| compound | symmetry | system | functional | remark | result |
|---|---|---|---|---|---|
| Si3Ti5 | P63/mcm | W solute, rich limits set by the pure elements or spontaneous vacancies, ignoring other compounds | PBEsol on r²SCAN geometries | the same calculation in r2SCAN missed its lab check | equilibrium activation energy of diffusion by Ti vacancies, from its most stable site (Ti-rich) 6.06 eV; equilibrium activation energy of diffusion by Ti vacancies, from its most stable site (Si-rich) 4.72 eV |
| Si2Ti | Fddd | Ru solute, rich limits set by the pure elements or spontaneous vacancies, ignoring other compounds | PBEsol on r²SCAN geometries | the same calculation in r2SCAN missed its lab check; this route is in doubt | equilibrium activation energy of diffusion by Ti vacancies, from its most stable site (Ti-rich) 8.05 eV; equilibrium activation energy of diffusion by Ti vacancies, from its most stable site (Si-rich) 6.04 eV |
| NTi2 | P42/mnm | Cu solute, rich limits set by the pure elements or spontaneous vacancies, ignoring other compounds | optB86b-vdW on r²SCAN geometries | the same calculation in r2SCAN missed its lab check | equilibrium activation energy of diffusion by Ti vacancies, from its most stable site (Ti-rich) 6.04 eV; equilibrium activation energy of diffusion by Ti vacancies, from its most stable site (N-rich) 3.58 eV |
| NTi | Fm-3m | Cu solute, rich limits set by the pure elements or spontaneous vacancies, ignoring other compounds | RPBE on r²SCAN geometries | the same calculation in r2SCAN missed its lab check | equilibrium activation energy of diffusion by Ti vacancies, from its most stable site (Ti-rich) 4.41 eV; equilibrium activation energy of diffusion by N vacancies, from its most stable site (Ti-rich) 2.54 eV; equilibrium activation energy of diffusion by Ti vacancies, from its most stable site (N-rich) 2.65 eV; equilibrium activation energy of diffusion by N vacancies, from its most stable site (N-rich) 7.83 eV |
| B2Ti | P6/mmm | Mo solute, rich limits set by the pure elements or spontaneous vacancies, ignoring other compounds | PBEsol on r²SCAN geometries | the same calculation in r2SCAN missed its lab check; may not be converged with the cell's size; this route is in doubt | equilibrium activation energy of diffusion by Ti vacancies, from its most stable site (Ti-rich) 12.61 eV; equilibrium activation energy of diffusion by Ti vacancies, from its most stable site (B-rich) 9.22 eV |
| CTi | Fm-3m | Ag solute, rich limits set by the pure elements or spontaneous vacancies, ignoring other compounds | optB86b-vdW on r²SCAN geometries | the same calculation in r2SCAN missed its lab check; this route is in doubt | equilibrium activation energy of diffusion by Ti vacancies, from its most stable site (Ti-rich) 11.01 eV; equilibrium activation energy of diffusion by Ti vacancies, from its most stable site (C-rich) 8.43 eV |